First-principles data

Q: What does r2SCAN+rVV10 give for Bi1 Ca2 Sb1 Zn1 (Pmmn)?
A: The mean Bader charge (Ca) is 1.41 e, the mean Bader charge (Zn) is 0.01 e, the mean Bader charge (Bi) is -1.22 e and the mean Bader charge (Sb) is -1.62 e.

Task: estimate the DFT (r2SCAN) result for CaLaAgGa (F-43m).
Answer: mean Bader charge (Ca) 1.34 e, mean Bader charge (La) 1.30 e, mean Bader charge (Ag) -1.18 e and mean Bader charge (Ga) -1.46 e

Task: estimate the DFT (r2SCAN) result for YAl2Ge (P4/mmm).
Answer: mean Bader charge (Y) 1.42 e, mean Bader charge (Al) -0.12 e and mean Bader charge (Ge) -1.19 e

Q: What does DFT (r2SCAN) give for Mo1 Ni1 Zr4 (F-43m)?
A: The mean Bader charge (Zr) is 0.97 e, the mean Bader charge (Mo) is -1.72 e and the mean Bader charge (Ni) is -2.15 e.

Q: What does r2SCAN+rVV10 give for Tl3Ca2UTe6 (C2/m)?
A: The mean Bader charge (Tl) is 0.49 e, the mean Bader charge (Ca) is 1.46 e, the mean Bader charge (U) is 1.75 e and the mean Bader charge (Te) is -1.02 e.

Task: estimate the DFT (r2SCAN) result for Ba3 Ca8 Sr3 (C2/m).
Answer: mean Bader charge (Ba) 0.46 e, mean Bader charge (Sr) 0.32 e and mean Bader charge (Ca) -0.23 e

Q: What does r2SCAN+rVV10 give for Ba5 I2 Pb2 (Cmce)?
A: The mean Bader charge (Ba) is 1.19 e, the mean Bader charge (Pb) is -2.07 e and the mean Bader charge (I) is -0.91 e.

Q: What does r2SCAN+rVV10 give for C14H14Sn (P-1)?
A: The mean Bader charge (Sn) is 1.57 e, the mean Bader charge (C) is -0.14 e and the mean Bader charge (H) is 0.03 e.